Computed values

1. LiSbSe2 [R-3m]: DFT (PBEsol) theoretical widest gap in the density of states around E_F 0.518 eV, theoretical HOMO-LUMO gap 0.518 eV
2. trigonal ZrSiC2 [P3m1], neutral Si_Zr defect (site 3 of 3), calculated in a cell of 36 atoms: r2SCAN meta-GGA theoretical widest gap in the density of states around E_F 0.540 eV, theoretical HOMO-LUMO gap 0.540 eV